First-principles data

rhodium aluminide [Pm-3m], random substitution of aluminum by silicon, 11.8 per 100 lattice sites, or 24% of the Al sites / DFT-PBEsol (remark: a cell changed shape, which a film might not allow) / closest Si···Si contact 2.89 Å / shortest Si–Al distance 2.77 Å / shortest Si–Rh distance 2.43 Å / closest Al···Al contact 2.78 Å / shortest Al–Rh distance 2.50 Å / closest Rh···Rh contact 2.73 Å